{"formula": "Er1 Ga2 Pd1", "sg": "Cmcm, no. 63", "xc": "r²SCAN", "mean Bader basin volume (Er) [Å³]": 15.8, "mean Bader basin volume (Pd) [Å³]": 21.1, "mean Bader basin volume (Ga) [Å³]": 17.4}
{"formula": "Au1 Ba4 Sr1", "sg": "P21/m, no. 11", "xc": "r²SCAN", "mean Bader basin volume (Ba) [Å³]": 48.6, "mean Bader basin volume (Sr) [Å³]": 78.8, "mean Bader basin volume (Au) [Å³]": 51.7}